Simulation summary

## monoclinic Ca3Al2As4 in No. 15
DFT-HSE06 results
calculated least direct gap: 1.70 eV